Computed values

compound & symmetry & method & result \\
\hline
Rb₃BAs₂ & #15 & PBEsol0 & calculated Eg 2.7 eV \\
MoSiN₂ & #156 & PET-MAD-S 1.6 (machine-learned potential) & lowest zone-center optical phonon frequency (negative if imaginary) 206.6 cm⁻¹ \\